Computed values

According to DFT (PBEsol), cubic Ag2O [Pn-3m] has a lowest zone-center optical phonon frequency (negative if imaginary) of 43.66 1/cm. At the rVV10 level, TiSnS2Se2 [P3m1] (biaxial ε∥ = -1%, (0001) plane) shows a lowest zone-center optical phonon frequency (negative if imaginary) of 25.11 1/cm. At the MACE-MPA-0 (machine-learned potential) level, ordered Ga0.5Al0.5N [P-6m2] shows a lowest zone-center optical phonon frequency (negative if imaginary) of -289.6 1/cm. At the DFT (r2SCAN) level, ordered Sc0.5Al0.5N [R-3m] shows a lowest zone-center optical phonon frequency (negative if imaginary) of 173.8 1/cm. According to DFT (PBE), the Ti-Ta-Ru compound TiTaRu2 [P4/mmm] has a lowest zone-center optical phonon frequency (negative if imaginary) of 120.2 1/cm. At the DFT (PBEsol) level, double perovskite MoZnBa2O6 (under an applied pressure of 8 GPa) shows a lowest zone-center optical phonon frequency (negative if imaginary) of 117.0 1/cm, a ⟨ε∞⟩ of 5.479, a direction-averaged n(0) of 2.341 and a double refraction (ne − no) of 0.000. According to PET-MAD-S 1.6 (machine-learned potential), titanium tin oxide (TiSn3O8) [Immm] (uniaxial ε_[100] = -4.5%, ε⊥ = 0) has a lowest zone-center optical phonon frequency (negative if imaginary) of 60.33 1/cm. According to SevenNet-l3i5 (machine-learned potential), Nb2Al2Pb3BaO12 [I4mm] has a lowest zone-center optical phonon frequency (negative if imaginary) of -104.4 1/cm. At the PET-MAD-S 1.6 (machine-learned potential) level, gamma-AlTi [P4/mmm] shows a lowest zone-center optical phonon frequency (negative if imaginary) of 293.9 1/cm. At the DFT (PBEsol) level, ordered Ge0.5Si0.5O2 [Cmmm] (-1.2% axial strain in the [100] direction) shows a lowest zone-center optical phonon frequency (negative if imaginary) of 174.6 1/cm and a ⟨ε∞⟩ of 3.919. According to MACE-MPA-0 (machine-learned potential), potassium lithium tantalum oxide (KLiTa2O6) [R3] has a lowest zone-center optical phonon frequency (negative if imaginary) of 48.84 1/cm. At the DFT (PBEsol) level, lead zirconium tin oxide (Pb2ZrSnO6) [P4/mmm] shows a lowest zone-center optical phonon frequency (negative if imaginary) of -119.7 1/cm. According to DFT (PBEsol), NiAs-type NbS [P63/mmc] (biaxial ε∥ = +1%, (0001) plane) has a lowest zone-center optical phonon frequency (negative if imaginary) of 155.1 1/cm. According to PET-MAD-S 1.6+D3(BJ) (machine-learned potential), AlB2N2P [Cm] (-1.5% axial strain in the [001] direction) has a lowest zone-center optical phonon frequency (negative if imaginary) of 174.5 1/cm. At the DFT (PBE) level, SbBa3 [Fm-3m] shows a lowest zone-center optical phonon frequency (negative if imaginary) of 36.45 1/cm. At the PET-OMat-S (machine-learned potential) level, the Pd-Ag-Li compound Pd2AgLi [Fm-3m] (at the lattice parameters of Pd2AgCu) shows a lowest zone-center optical phonon frequency (negative if imaginary) of 123.2 1/cm.